Calculated properties

r2SCAN meta-GGA run on Co3Pt3Ni2 in Immm, (010) surface, 9.3 Å film finished: magnetic moment = 1.1 μ_B/atom